Computed values

r²SCAN predicts that Ir5CoCr2 in Amm2, #38 has a stiffness coefficient c44 of 171 GPa, a stiffness coefficient c55 of 110 GPa and a stiffness coefficient c66 of 131 GPa.
r²SCAN gives Ga2Ru2Sr2C in C2/m, #12 a stiffness coefficient c44 of 40.1 GPa, a stiffness coefficient c55 of 31.9 GPa, a stiffness coefficient c66 of 38.8 GPa, a stiffness coefficient c15 of -7.8 GPa, a stiffness coefficient c25 of 3.4 GPa and a stiffness coefficient c35 of -19.8 GPa.